Compound  Space group  Case  Theory  Remark  Isotropic ²⁹Si hyperfine coupling a [MHz]  Axial ²⁹Si hyperfine coupling b (A∥ = a + 2b) [MHz]
diamond cubic Si  Fd-3m  C on Si's site next to interstitial Co, charge 0, spin 1/2, about C2v symmetry, nucleus: Si with 1 C at 1.99 Å, 1 Co at 2.37 Å and 3 Si at 2.44 to 2.46 Å, 2.37 Å from the atom with the most spin, mean of 2 alike  DD-PBE0 on HSE06 geometries  the isotropic part lacks core polarization  3.57  -5.31